| crystal | system | method | result |
|---|---|---|---|
| w-aluminum nitride | Zr_{Al}-Si_{Al}, charge 0, C1 symmetry | RPBE at r²SCAN's lattice | length of the shortest Si–N bond at the defect center 1.712 angstrom |
| bare hexagonal La2O3(0001) | Si atom (bonded to N and 3 C) of intact adsorbed SiMe3(NMe2), coverage 0.83 per nm² | r²SCAN+rVV10 | length of the Si–N bond 1.78 angstrom; minimum Si–C bond length 1.86 angstrom; max. Si-C bond distance 1.87 angstrom; height relative to the topmost heavy atom of the surface before adsorption 3.3 angstrom |